Relaxed structures from a DFT study of Se on As's site at the As core of the 90° Shockley partial in GaAs (F-43m)

They can include metastable forms and reference structures, such as a clean host or a free molecule. Learned potentials proposed many of the starting structures, and made any amorphous part.

The defect in the dipole's cell (As287Ga288Se, charge +1), relaxed in r2SCAN:
576
Lattice="19.6274 -19.6999 0.0151 21.968 19.6999 -0.0305 0 0 16.0337" pbc="T T T"
As 20.433 -16.827 0.011
Ga 22.725 -15.999 0.01
As 15.686 -13.529 0.012
As 22.625 -13.542 0.007
Ga 18.009 -12.708 0.012
As 10.985 -10.245 0.023
As 17.973 -10.249 0.008
Ga 20.293 -9.436 0.006
As 20.324 -6.977 0.006
As 27.2 -6.992 -0.001
Ga 22.64 -6.158 0.002
Ga 29.502 -6.203 0.016
Ga 8.596 -6.113 0.018
Ga 15.706 -6.137 0
As 8.504 -3.658 0.017
As 22.759 -3.696 0.001
As 29.56 -3.74 0.01
Ga 3.81 -2.867 0.014
Ga 18.189 -2.868 0
Ga 25.077 -2.873 -0.005
As 18.53 -0.424 0
Ga 1.106 0.414 0.022
As 35.453 2.827 0.009
As 21.139 2.871 -0.006
Ga 23.464 3.713 0.001
Ga 37.767 3.715 -0.011
Ga 16.638 3.751 -0.001
As 30.608 6.116 0.039
As 16.707 6.186 0.005
As 23.578 6.165 -0.004
Ga 18.998 6.993 -0.002
Ga 25.905 6.978 0.007
Ga 32.95 6.97 0.004
As 12.131 9.41 -0.014
As 19.02 9.438 0.002
As 25.948 9.436 -0.004
Ga 14.426 10.203 0.025
Ga 21.315 10.266 -0.005
Ga 28.272 10.267 0.014
As 21.278 12.72 -0.01
As 28.246 12.728 -0.005
Ga 16.686 13.462 -0.009
Ga 23.581 13.543 -0.012
As 23.473 15.997 -0.022
Ga 18.849 16.797 -0.02
As 3.447 -0.417 0.077
Ga 7.908 0.396 0.057
Ga 30.591 3.638 0.1
As 14.402 12.643 0.068
Ga 31.871 -3.018 0.214
Ga 13.887 0.618 0.268
As 32.43 -0.627 0.726
Ga 11.643 0.608 1.302
As 34.723 -0.615 1.743
Ga 12.181 -6.046 1.943
As 12.242 -3.566 1.851
Ga 24.316 0.426 1.938
As 10.97 2.93 1.894
Ga 8.703 7.007 1.944
As 16.985 -16.816 2.013
Ga 19.292 -15.985 2.016
As 19.174 -13.534 2.013
As 26.046 -13.509 1.987
Ga 14.48 -12.738 2.017
Ga 21.48 -12.717 2.009
As 14.47 -10.258 2.01
As 21.441 -10.262 2.007
As 28.305 -10.26 1.987
Ga 30.612 -9.51 1.999
Ga 9.82 -9.381 2.032
Ga 16.807 -9.431 2.014
Ga 23.742 -9.437 2.006
As 30.603 -7.08 2.006
As 16.842 -6.963 2.019
As 23.768 -6.984 2.005
As 9.83 -6.893 2.017
Ga 19.179 -6.153 2.011
Ga 26.072 -6.18 2.001
As 5.024 -3.67 2.026
As 19.304 -3.693 2.016
As 26.164 -3.721 1.998
Ga 35.105 -3.036 2.008
Ga 21.639 -2.861 2.002
Ga 28.466 -2.937 2.012
Ga 14.685 -2.807 1.978
As 28.79 -0.476 1.951
As 21.967 -0.411 1.984
Ga 17.497 0.412 2.03
Ga 39.274 0.431 1.973
As 4.239 2.869 1.999
As 17.715 2.869 2.002
As 24.633 2.873 1.987
Ga 34.162 3.582 2.01
Ga 20.015 3.701 2.003
Ga 26.999 3.678 2.003
Ga 6.493 3.75 1.959
Ga 13.21 3.82 1.967
As 27.089 6.143 2.001
As 34.106 6.08 1.997
As 13.268 6.238 2
As 20.125 6.155 2.001
Ga 15.571 6.984 2.009
Ga 22.429 6.99 2.003
Ga 29.435 6.955 2.048
As 15.578 9.42 2.025
As 22.469 9.446 2
As 29.464 9.438 2.016
Ga 17.867 10.24 2.008
Ga 24.783 10.271 2.001
As 17.829 12.687 2.007
As 24.761 12.73 1.995
Ga 20.114 13.523 1.996
Ga 27.078 13.571 2.002
As 20.003 15.976 1.984
Ga 22.284 16.814 1.981
As 21.958 19.271 1.986
Ga 32.888 -6.305 2.114
Ga 7.346 -2.791 2.064
As 15.209 -0.398 2.059
Ga 4.648 0.421 2.065
As 31.71 2.775 2.142
As 32.853 -3.872 2.238
As 7.031 -0.339 2.202
Ga 31.034 0.4 2.453
As 11.755 -0.36 3.631
Ga 11.193 -2.748 3.912
As 38.075 -0.43 3.914
Ga 27.639 0.407 3.901
Ga 35.695 0.417 3.881
Ga 9.858 3.799 3.923
As 9.845 6.231 3.94
As 20.441 -16.826 4.018
Ga 22.734 -15.997 4.021
As 15.681 -13.541 4.015
As 22.62 -13.547 4.014
Ga 18.006 -12.717 4.014
Ga 24.912 -12.726 4.007
As 10.985 -10.256 4.027
As 17.974 -10.259 4.013
As 24.865 -10.279 4.007
Ga 27.16 -9.483 3.997
Ga 13.31 -9.382 4.005
Ga 20.294 -9.443 4.011
As 20.328 -6.985 4.01
As 27.157 -7.048 4.004
As 13.326 -6.895 3.983
Ga 29.465 -6.337 4.01
Ga 22.64 -6.158 4.006
Ga 15.683 -6.107 4.02
Ga 8.675 -5.997 4.027
As 29.459 -3.919 4
As 36.234 -3.768 4.032
As 22.758 -3.701 4.002
As 15.778 -3.641 4.029
As 8.7 -3.492 4.031
Ga 3.784 -2.879 4.019
Ga 25.069 -2.88 3.997
Ga 18.159 -2.849 4.016
As 3.443 -0.424 4.018
As 25.344 -0.425 3.972
Ga 1.127 0.419 3.995
Ga 14.052 0.397 4.046
Ga 20.866 0.421 4.022
As 28.149 2.829 4.024
As 14.284 2.87 3.955
As 21.152 2.872 4.002
As 35.417 2.86 3.997
As 7.574 2.996 3.988
Ga 16.577 3.684 4
Ga 23.479 3.707 3.995
Ga 37.759 3.703 3.979
As 16.678 6.139 4.011
As 23.593 6.166 4
Ga 12.134 7.016 4.002
Ga 18.976 6.962 4.005
Ga 25.92 6.993 4.002
Ga 32.945 6.954 4.009
As 12.126 9.445 4.009
As 19.008 9.413 4.006
As 25.969 9.459 4.001
Ga 14.435 10.193 4.037
Ga 21.304 10.251 4.005
Ga 28.299 10.308 4.011
As 21.27 12.705 4
As 28.307 12.789 4
Ga 16.685 13.481 4.019
Ga 23.571 13.53 3.997
As 23.455 15.984 3.987
Ga 18.85 16.817 3.98
As 18.521 -0.406 4.074
Ga 30.569 3.62 4.135
As 30.599 6.103 4.074
As 14.419 12.623 4.078
Ga 31.668 -3.045 4.241
Ga 8.07 0.607 4.288
As 31.153 -0.638 4.77
Ga 10.308 0.598 5.326
As 28.847 -0.625 5.757
As 34.776 -0.478 5.928
Ga 39.252 0.419 5.928
As 10.94 2.921 5.904
As 16.962 -16.825 6.016
Ga 19.276 -15.997 6.02
As 19.164 -13.542 6.021
As 26.044 -13.507 6.024
Ga 14.516 -12.696 6.019
Ga 21.473 -12.726 6.02
As 21.432 -10.27 6.017
As 28.307 -10.262 6.001
As 14.488 -10.231 6.006
Ga 30.607 -9.485 6.03
Ga 9.82 -9.386 6.029
Ga 16.821 -9.422 6.015
Ga 23.734 -9.448 6.009
As 30.6 -7.053 6.039
As 16.856 -6.963 6.009
As 23.754 -6.997 6.012
As 9.829 -6.898 6.029
Ga 19.189 -6.153 6.012
Ga 26.057 -6.209 6.01
Ga 12.177 -6.048 6.007
As 26.125 -3.761 6.009
As 5 -3.7 6.015
As 19.315 -3.698 6.007
As 12.229 -3.563 6.005
Ga 28.421 -3.031 5.984
Ga 21.648 -2.867 6.007
Ga 35.078 -2.944 6.019
Ga 7.306 -2.811 6.014
As 21.983 -0.419 6.015
Ga 24.297 0.437 5.992
As 4.235 2.874 6.013
As 17.692 2.865 6.01
As 24.617 2.882 6.006
Ga 13.23 3.712 5.968
Ga 20.007 3.689 6.001
Ga 26.967 3.705 5.995
Ga 34.238 3.697 6.038
Ga 6.5 3.752 6.018
As 20.119 6.147 6.008
As 13.254 6.162 5.989
As 27.077 6.162 6.013
As 34.159 6.158 6.01
Ga 8.709 6.998 5.962
Ga 15.55 6.958 6.016
Ga 22.427 6.979 6.002
Ga 29.42 6.983 6.044
As 15.571 9.4 6.037
As 22.466 9.435 6.006
As 29.458 9.455 6.022
Ga 17.864 10.22 6.011
Ga 24.78 10.256 6.005
As 17.837 12.666 6.01
As 24.751 12.714 6
Ga 20.114 13.528 6.001
Ga 27.066 13.548 5.997
As 20.004 15.986 5.989
Ga 22.287 16.824 5.99
As 21.975 19.283 5.965
Ga 32.896 -6.292 6.092
Ga 14.64 -2.779 6.055
As 6.75 -0.403 6.094
Ga 4.47 0.412 6.055
Ga 17.32 0.42 6.069
As 32.865 -3.856 6.172
As 14.929 -0.33 6.196
As 31.909 2.828 6.153
Ga 32.552 0.445 6.459
As 10.198 -0.388 7.636
Ga 10.815 -2.773 7.912
As 25.5 -0.427 7.932
Ga 27.885 0.41 7.882
Ga 35.933 0.39 7.884
Ga 9.873 3.768 7.924
As 20.433 -16.827 8.026
Ga 22.725 -15.999 8.026
As 15.685 -13.529 8.026
As 22.625 -13.542 8.023
Ga 18.009 -12.708 8.028
Ga 24.908 -12.683 8.016
As 10.985 -10.245 8.037
As 17.972 -10.249 8.024
As 24.878 -10.239 8.015
Ga 13.321 -9.41 8.014
Ga 20.293 -9.436 8.022
Ga 27.182 -9.442 8.005
As 20.324 -6.977 8.022
As 27.2 -6.992 8.015
As 13.357 -6.939 7.99
Ga 22.64 -6.158 8.018
Ga 29.502 -6.203 8.036
Ga 8.596 -6.113 8.034
Ga 15.706 -6.138 8.016
As 36.227 -3.795 8.004
As 8.504 -3.658 8.034
As 15.831 -3.682 8.011
As 22.76 -3.696 8.016
As 29.56 -3.74 8.029
Ga 3.81 -2.867 8.031
Ga 18.188 -2.869 8.015
Ga 25.077 -2.873 8.006
As 18.529 -0.424 8.015
As 38.227 -0.437 7.966
Ga 1.106 0.414 8.038
Ga 20.845 0.421 7.995
As 28.194 2.849 7.977
As 35.451 2.828 8.016
As 7.63 2.877 7.998
As 21.135 2.87 8.011
As 14.358 3 8.006
Ga 23.458 3.713 7.997
Ga 37.766 3.715 8.004
Ga 16.638 3.751 8.015
As 30.608 6.115 8.042
As 9.84 6.202 7.961
As 16.707 6.186 8.021
As 23.577 6.164 8.014
Ga 12.136 6.978 7.991
Ga 18.997 6.992 8.012
Ga 25.904 6.977 8.013
Ga 32.95 6.97 8.014
As 12.131 9.41 8.003
As 19.02 9.438 8.018
As 25.947 9.435 8.017
Ga 14.426 10.202 8.041
Ga 21.315 10.266 8.009
Ga 28.272 10.265 8.025
As 21.279 12.72 8.007
As 28.246 12.727 8.011
Ga 16.685 13.462 8.007
Ga 23.581 13.543 8.004
As 23.473 15.997 7.995
Ga 18.849 16.797 7.997
As 3.447 -0.417 8.094
Ga 7.908 0.396 8.074
Ga 30.593 3.638 8.097
As 14.402 12.643 8.084
Ga 31.871 -3.018 8.232
Ga 13.887 0.618 8.284
As 32.431 -0.626 8.741
Ga 11.643 0.608 9.319
As 34.724 -0.615 9.76
As 12.241 -3.566 9.868
Ga 24.309 0.413 9.931
As 10.969 2.929 9.911
Ga 26.944 3.691 9.932
As 16.986 -16.816 10.028
Ga 19.293 -15.985 10.032
As 19.174 -13.533 10.028
As 26.046 -13.509 10.004
Ga 14.486 -12.736 10.033
Ga 21.481 -12.717 10.026
As 14.471 -10.257 10.026
As 21.441 -10.262 10.023
As 28.305 -10.261 10.005
Ga 30.613 -9.511 10.017
Ga 9.821 -9.382 10.044
Ga 16.808 -9.43 10.031
Ga 23.743 -9.437 10.023
As 30.604 -7.081 10.024
As 16.842 -6.963 10.035
As 23.768 -6.984 10.021
As 9.83 -6.894 10.033
Ga 19.178 -6.154 10.027
Ga 26.072 -6.181 10.017
Ga 12.181 -6.046 9.959
As 5.024 -3.67 10.043
As 19.302 -3.693 10.032
As 26.162 -3.72 10.013
Ga 35.107 -3.036 10.025
Ga 21.636 -2.864 10.015
Ga 28.465 -2.941 10.031
Ga 14.684 -2.808 9.995
As 28.799 -0.467 9.952
As 21.96 -0.413 9.997
Ga 17.497 0.412 10.046
Ga 39.275 0.431 9.987
As 4.239 2.869 10.015
As 17.713 2.869 10.019
As 24.61 2.863 10.005
Ga 34.185 3.588 10.024
Ga 20.012 3.701 10.018
Ga 6.493 3.75 9.976
Ga 13.21 3.819 9.984
As 27.091 6.143 10.026
As 34.11 6.084 10.01
As 13.268 6.238 10.017
As 20.122 6.155 10.018
Ga 8.703 7.007 9.961
Ga 15.57 6.984 10.026
Ga 22.424 6.993 10.015
Ga 29.442 6.954 10.043
As 15.578 9.419 10.041
As 22.468 9.448 10.017
As 29.463 9.437 10.032
Ga 17.866 10.24 10.024
Ga 24.781 10.273 10.017
As 17.829 12.687 10.023
As 24.76 12.732 10.012
Ga 20.114 13.523 10.012
Ga 27.078 13.571 10.018
As 20.004 15.976 10
Ga 22.284 16.815 9.997
As 21.958 19.271 10.002
Ga 32.889 -6.307 10.131
Ga 7.345 -2.792 10.08
As 15.209 -0.398 10.076
Ga 4.648 0.421 10.082
As 31.72 2.764 10.141
As 7.031 -0.34 10.219
As 32.855 -3.874 10.253
Ga 31.045 0.391 10.477
As 11.755 -0.361 11.649
Ga 11.193 -2.749 11.929
As 38.079 -0.43 11.931
Ga 27.613 0.295 11.91
Ga 35.7 0.414 11.895
Ga 9.858 3.798 11.94
As 20.442 -16.825 12.035
Ga 22.735 -15.997 12.038
As 15.683 -13.54 12.032
As 22.621 -13.547 12.031
Ga 18.009 -12.717 12.031
Ga 24.912 -12.726 12.023
As 17.975 -10.259 12.03
As 24.866 -10.278 12.024
As 10.987 -10.25 12.044
Ga 27.16 -9.483 12.014
Ga 13.315 -9.38 12.022
Ga 20.294 -9.444 12.027
As 20.326 -6.986 12.026
As 27.157 -7.047 12.022
As 13.326 -6.894 12
Ga 29.465 -6.338 12.028
Ga 22.638 -6.162 12.023
Ga 15.684 -6.107 12.037
Ga 8.675 -5.998 12.044
As 29.459 -3.917 12.019
As 36.237 -3.769 12.048
As 22.75 -3.704 12.018
As 15.778 -3.641 12.046
As 8.7 -3.493 12.048
Ga 3.784 -2.878 12.036
Ga 25.063 -2.896 12.015
Ga 18.159 -2.849 12.033
As 3.443 -0.424 12.034
As 25.305 -0.43 11.988
Ga 1.128 0.42 12.012
Ga 20.865 0.42 12.038
Se 28.142 2.821 12.035
As 14.283 2.87 11.972
As 21.147 2.872 12.019
As 35.426 2.858 12.014
As 7.574 2.995 12.005
Ga 16.576 3.684 12.017
Ga 23.467 3.716 12.012
Ga 37.767 3.703 11.996
As 16.677 6.138 12.028
As 9.845 6.23 11.957
As 23.585 6.171 12.016
Ga 12.134 7.015 12.019
Ga 18.974 6.963 12.022
Ga 25.908 6.996 12.017
Ga 32.969 6.964 12.026
As 12.126 9.443 12.025
As 19.007 9.414 12.023
As 25.968 9.46 12.017
Ga 21.302 10.252 12.021
Ga 28.299 10.306 12.027
As 21.269 12.706 12.017
As 28.306 12.787 12.016
Ga 16.687 13.479 12.035
Ga 23.57 13.532 12.013
As 23.455 15.985 12.004
Ga 18.852 16.816 11.997
As 18.52 -0.406 12.09
Ga 14.053 0.396 12.063
As 30.602 6.137 12.093
Ga 14.435 10.192 12.054
As 14.421 12.622 12.095
Ga 30.746 3.686 12.162
Ga 31.672 -3.052 12.257
Ga 8.07 0.606 12.305
As 31.159 -0.64 12.787
Ga 10.308 0.598 13.343
As 28.859 -0.608 13.789
As 34.786 -0.482 13.943
Ga 39.253 0.419 13.946
As 10.94 2.921 13.921
As 16.964 -16.825 14.035
Ga 19.278 -15.997 14.037
As 19.165 -13.542 14.039
As 26.045 -13.507 14.041
Ga 14.523 -12.695 14.037
Ga 21.474 -12.725 14.037
As 21.433 -10.269 14.035
As 28.308 -10.262 14.018
As 14.49 -10.23 14.024
Ga 30.608 -9.486 14.046
Ga 9.822 -9.386 14.05
Ga 16.823 -9.421 14.032
Ga 23.735 -9.448 14.026
As 16.856 -6.963 14.026
As 23.754 -6.996 14.029
As 9.829 -6.898 14.046
Ga 19.189 -6.154 14.03
Ga 26.059 -6.209 14.027
Ga 12.178 -6.048 14.025
As 26.125 -3.758 14.028
As 5 -3.7 14.032
As 19.314 -3.698 14.025
As 12.229 -3.563 14.022
Ga 28.422 -3.026 14.001
Ga 21.647 -2.869 14.027
Ga 35.081 -2.948 14.035
Ga 7.306 -2.811 14.031
As 21.978 -0.42 14.034
Ga 24.291 0.428 14.029
As 4.235 2.874 14.03
As 17.692 2.865 14.027
As 24.604 2.877 14.018
Ga 13.229 3.712 13.986
Ga 20.006 3.69 14.021
Ga 6.5 3.752 14.035
As 20.117 6.148 14.025
As 13.254 6.162 14.006
As 27.081 6.168 14.02
As 34.165 6.16 14.032
Ga 8.709 6.998 13.979
Ga 15.55 6.958 14.033
Ga 22.423 6.981 14.024
As 22.465 9.436 14.023
As 29.457 9.457 14.041
Ga 17.864 10.22 14.028
Ga 24.779 10.259 14.022
As 17.837 12.666 14.027
As 24.75 12.715 14.016
Ga 20.114 13.528 14.019
Ga 27.065 13.548 14.014
As 20.005 15.986 14.006
Ga 22.288 16.824 14.007
As 21.976 19.284 13.982
As 30.602 -7.054 14.055
Ga 32.897 -6.294 14.109
Ga 14.641 -2.779 14.073
As 6.75 -0.403 14.111
Ga 4.47 0.412 14.072
Ga 17.322 0.42 14.088
Ga 26.928 3.724 14.09
Ga 34.264 3.701 14.058
Ga 29.427 6.986 14.084
As 15.571 9.4 14.055
As 32.868 -3.857 14.189
As 14.93 -0.33 14.213
As 31.929 2.825 14.199
Ga 32.562 0.429 14.477
As 10.198 -0.388 15.653
Ga 10.815 -2.773 15.929
Ga 27.879 0.413 15.928
Ga 35.935 0.39 15.902
Ga 9.873 3.768 15.941
Ga 24.908 -12.683 16.033
As 24.879 -10.238 16.033
Ga 13.321 -9.409 16.032
Ga 27.182 -9.442 16.021
As 13.357 -6.939 16.007
As 36.227 -3.796 16.023
As 15.831 -3.682 16.028
As 25.498 -0.427 15.961
As 38.228 -0.437 15.983
Ga 20.847 0.421 16.019
As 28.194 2.85 16.004
As 7.63 2.877 16.015
As 14.358 3 16.023
As 9.84 6.202 15.977
Ga 12.136 6.978 16.008
